Q: What does PBE+D3(BJ) give for a Te_{Se}^× center (site 2 of 7) in ordered NbSe1.75Te0.25 (P3m1) (36 atoms per supercell) (remark: doubtful)?
A: The density of states within about 0.4 eV of the Fermi energy is 0.735 states/eV per atom.

Task: estimate the DFT (LDA) result for a neutral Ta vacancy in Ta2NbAl9 (C2/m) (36-atom cell).
Answer: density of states within about 0.4 eV of the Fermi energy 0.197 states/eV per atom

Q: What does DFT-PBE give for an Al_{Ti}^× center in ordered TiW0.5Mo0.5Al6 (I4/mmm) (32 atoms per supercell)?
A: The density of states within about 0.4 eV of the Fermi energy is 0.405 states/eV per atom.

Task: estimate the DFT (r2SCAN) result for a Hf_{W} center in CoPW (Pnma) (substituted fraction x = 1/8).
Answer: density of states within about 0.4 eV of the Fermi energy 0.579 states/eV per atom

Task: estimate the DFT-PBEsol result for Ag8Ga3Li4Zn (Pm-3m) (remark: doubtful: the k-mesh, or the interpolation on it, may be too coarse).
Answer: density of states within about 0.4 eV of the Fermi energy 0.226 states/eV per atom and LiAg2Ga–LiAg2Zn mixing energy (Fm-3m endmembers as reference) -3.404 meV atom⁻¹

Task: estimate the DFT-PBE result for Sc3NTe3 (P-62m).
Answer: density of states within about 0.4 eV of the Fermi energy 0.155 states/eV per atom

Task: estimate the DFT-PBE result for WC-type niobium(III) nitride (biaxially strained by -0.8% in the (0001) plane).
Answer: density of states within about 0.4 eV of the Fermi energy 0.121 states/eV per atom

Q: What does r2SCAN+rVV10 give for MoSe12Ti3W2 (P-62m)?
A: The density of states within about 0.4 eV of the Fermi energy is 0.227 states/eV per atom and the TiMoSe4–TiWSe4 mixing energy (P-6m2 endmembers as reference) is -1.121 meV atom⁻¹.

Task: estimate the DFT-PBEsol result for CCr3N3Ta (P3m1).
Answer: density of states within about 0.4 eV of the Fermi energy 0.498 states/eV per atom

Q: What does DFT-PBE give for ordered Sn0.125Si0.375Ge0.5 (P3m1)?
A: The density of states within about 0.4 eV of the Fermi energy is 0.052 states/eV per atom.

Task: estimate the DFT-PBE result for Ge3Ni2PdPtSi (Pm).
Answer: density of states within about 0.4 eV of the Fermi energy 0.339 states/eV per atom

Q: What does WC give for L12 PdAu3 (Pm-3m)?
A: The density of states within about 0.4 eV of the Fermi energy is 0.382 states/eV per atom and the ΔE_mix vs. Fm-3m Pd and Fm-3m Au is -64.24 meV atom⁻¹.

Task: estimate the DFT-PBEsol result for moly disilicide (Fmmm) (biaxially strained by +0.75% in the (110) plane).
Answer: density of states within about 0.4 eV of the Fermi energy 0.135 states/eV per atom

Q: What does PW91 give for a Ga_{Ge} center (next to 6 Co and 3 Ti) in Co3Ge2SiTi3 (P3) (substituted fraction x = 1/6)?
A: The density of states within about 0.4 eV of the Fermi energy is 0.729 states/eV per atom.

Q: What does PBE+rVV10L give for NiSi2 (Fm-3m) (remark: doubtful)?
A: The density of states within about 0.4 eV of the Fermi energy is 0.265 states/eV per atom.

Q: What does DFT (LDA) give for ordered MoTa0.5Nb0.5O4 (Cmm2)?
A: The density of states within about 0.4 eV of the Fermi energy is 0.405 states/eV per atom and the MoTaO4–MoNbO4 mixing energy (P-421m endmembers as reference) is -1.777 meV atom⁻¹.

Task: estimate the DFT-PBE result for Al6Cu (C2/m).
Answer: density of states within about 0.4 eV of the Fermi energy 0.394 states/eV per atom

Task: estimate the DFT-PBEsol result for a Vac_{O}^× center in corundum divanadium trioxide (R-3c) (40 atoms per supercell).
Answer: density of states within about 0.4 eV of the Fermi energy 0.555 states/eV per atom, spin polarisation of the electronic states near the Fermi level 18.07 %, total magnetization of the cell 16.39 μ_B and largest local magnetic moment (spin contribution) 0.873 μ_B

Task: estimate the DFT (r2SCAN) result for As substituting for Te (next to 3 W) in NbWTe4 (P-6m2) (1 in 16) (remark: doubtful: the average over energy may be far from the value at the Fermi level itself, and can even change the other way).
Answer: density of states within about 0.4 eV of the Fermi energy 0.514 states/eV per atom

Task: estimate the DFT (r2SCAN) result for a Cd_{Al} center (site 1 of 3) in Ag2Al5 (R-3m) (20% Cd doping).
Answer: density of states within about 0.4 eV of the Fermi energy 0.315 states/eV per atom

Q: What does PW91 give for a W_{Hf} center in rock-salt hafnium(III) nitride (12.5% W doping)?
A: The density of states within about 0.4 eV of the Fermi energy is 0.309 states/eV per atom.

Q: What does r2SCAN+D3(BJ)+SOC give for a Sb_{P}^× center (next to 5 In) in AlIn2P2Sb (I4mm) (30 atoms per supercell)?
A: The density of states within about 0.4 eV of the Fermi energy is 0.266 states/eV per atom.

Task: estimate the r2SCAN+rVV10 result for a V_{Se}^× center (next to 3 Ta) in S2Se2TaW (P3m1) (24 atoms per supercell).
Answer: density of states within about 0.4 eV of the Fermi energy 0.193 states/eV per atom

Q: What does DFT (LDA) give for AlCTaTi (P-3m1)?
A: The density of states within about 0.4 eV of the Fermi energy is 0.322 states/eV per atom.